Computed values

Within PBEsol, Ca2Pd6As3 [P-62m] is found to have an E_form of -0.71 eV/atom.
Within HSE06, Ca_La (next to 6 La, 2 Mg and 6 Zn) in Mg-La-Zn compound MgLa4Zn3 [Pmmm, no. 47] (1 in 16) is found to have a ΔE_sub of 0.25 eV.
Pd_Pt (site 2 of 2) in Pt-Al compound Pt2Al [Pnma, no. 62] (12.5% Pd) was studied in BEEF-vdW, where its electronic density of states near the Fermi level (within about 0.4 eV) equals 0.369 states/eV per atom.
CrRh3 [P-6m2] was studied in HSE06, where its electronic density of states near the Fermi level (within about 0.4 eV) equals 0.713 states/eV per atom.